DFT results

formula, symmetry, case, method, remark, result, experiment
Pd9Fe2Mn, P4/mmm, -, AM05, doubtful: it includes the strain energy of another functional's geometry, E_form -0.10 eV/atom, -
VTi7, P-6m2, +1% biaxial strain in the (0001) plane, MEAM (force field), -, volume 17.3 A^3/atom, -
CdZnAsI, R3m, -, PBEsol+D3(BJ), without LO-TO splitting, highest Γ-point phonon frequency 262 cm^-1, -
Gd2Au2GaAs, P-6m2, -, DFT (r2SCAN), -, total magnetic moment per atom 2.40 Bohr magnetons per atom, -
Sn2SSe, -, two-dimensional (2D) nanosheet, DFT-PBEsol, "doubtful: the k-points may have missed a band edge, or a crossing of bands", ionization potential 4.35 eV, -
cadmium chloride, R-3m, +3% biaxial strain in the (0001) plane, PBE+D3(BJ), -, a 3.980 Å; c 17.02 Å; D_calc 3.910 g cm⁻³; mean nearest-neighbor separation 2.681 Å; minimum first-shell coordination distance d_min of Cd 2.681 Å; longest Cd–X distance (X = first-shell neighbor) 2.681 Å, "unstrained CdCl2 (C19, R-3m): a = 3.86, c = 17.5 Å; unstrained CdCl2 (hexagonal, R-3m): density = 4.05 g/cm³"
NaCl-type lanthanum antimonide, -, +0.5% biaxial strain in the (001) plane, revPBE+D3(BJ)-ATM, -, total energy per atom referenced to zero strain 0.822 meV/atom; mean biaxial stress (tension positive) 0.768 GPa, -
Y2Si3N4O3 melilite, -, -, MACE-MPA-0 (machine-learned potential), -, E_form -2.19 eV/atom, -
Pb2SnSiO8, Cmm2, -, SevenNet-0+D3(BJ) (machine-learned potential), -, K_0 153 GPa, -
Al3PAs2, I-4m2, -2.25% uniaxial strain along [100], GFN1-xTB (tight binding), -, total energy per atom referenced to zero strain 3.156 meV/atom; uniaxial normal stress (compression negative) -2.129 GPa, -
AlGa5As6, P3m1, -, hybrid DFT (HSE06), -, computed lowest direct bandgap 1.490 eV, -
Al4SbAs3, P-43m, -, rSCAN, -, computed bandgap 1.06 eV, -
In4C2Ge, R3m, -, r²SCAN+rVV10, -, computed bandgap 0.00 eV, -
VS2, -, "sheet, on the lattice of WS2", DFT-PBEsol, -, lowest zone-centre optic mode frequency (negative when imaginary) 205.0 cm^-1, -
Ni9Mn4La3B2, P6/mmm, -, DFT-PBE, -, maximum spin magnetic moment on a single atom 3.270 μB, -
SiO2, Pna21, -, DFT-PBEsol, doubtful, directional harmonic mean hole mass ⟨1/m_h*⟩⁻¹ 2.500 m0, -